DFT results

otherwise H-covered Si(110), loss peak (mostly the symmetric C-H stretch of CH3 bonded to Si) in the infrared difference spectrum (after less before, reacting groups only, field normal to the surface, 20 cm-1 line width) of the step SiH2CH3* → SiH* + CH4(g) (at two bonded surface atoms (Si-SiH2CH3 and Si-H)), 1.3 nm² cell
functional: r2SCAN+rVV10
remark: the product may have lower forms
harmonic frequency ω: 3024 cm^-1